[r2SCAN+rVV10] Cl-covered Ge(001)-2×1, reaction GeCl2(g) + Cl* → GeCl3* (insertion in a surface bond) at a surface Ge atom, 2.56 nm² cell (remark: not checked against measurements): adsorption energy before reaction (negative if bound) = -0.34 eV, reaction energy (from the separated reactants to the product) = -0.89 eV